Calculated properties

* Ga8Al7Ge2SiAs14(100) (#42): RPBE (remark: on the Ga2Al2GeAs3 side of (100), with the saddle 0.06 eV below the gas) dissociative adsorption barrier of gas-phase NH3 (RPBE) 0.00 eV
* ZrNb2C3(010) (#71): RPBE (remark: on (010), N next to Zr, H to C and Zr) dissociative adsorption barrier of gas-phase NH3 (RPBE) 0.59 eV, RPBE energy barrier for NH3 dissociation from the molecularly adsorbed state 1.11 eV, DFT-RPBE transition state energy for dissociative chemisorption of NH3 0.59 eV